MgPdCu (Pnma, no. 62) | r2SCAN | ΔEf: -0.37 eV atom⁻¹
Al₂N (Pm, no. 6) | r2SCAN | mass density: 3.00 g cm⁻³ | energy above the convex hull of competing phases: 48 meV/atom | cohesive energy: 5.03 eV atom⁻¹ | density of states at the Fermi level: 0.12 per eV per atom